First-principles data

crystal  case  functional  remark  Hf 4f7/2 CLS relative to the substrate component [eV]  initial-state contribution to the Hf 4f7/2 core-level shift relative to the substrate peak [eV]  final-state term of ΔEB(Hf 4f7/2) relative to the substrate peak [eV]
bare monoclinic HfO2(-111)  surface Hf atom (bonded to 6 O, and to F of the adsorbate; 0.9 Å below the adsorbate-free surface's top heavy atom; one of 3 alike) beside reacted F2 (split into 2 × F (on Hf)), coverage 0.76 per nm²  r2SCAN ΔSCF on r2SCAN+rVV10 geometries  its lab check passed, but had no case like this; other products may be lower; less sure for a transition metal in a compound  -0.01  -0.20  0.19